DFT results

We ran LDA on tetragonal P42/nmc Hf0.5Zr0.5O2 with Ce substituting 6.25% of the cations (+2% biaxial strain relative to the polar phase's (111) plane, lowest-energy orientation for this phase, one Hf15Zr15Ce2O64 SQS cell) (remark: not checked against measurements; the tetragonal cell is distorted, and is tetragonal only on average) and found that its minimum pseudocubic lattice parameter is 5.055 Å, its bpc (apc ≤ bpc ≤ cpc) is 5.097 Å and its pseudocubic long-axis length is 5.184 Å.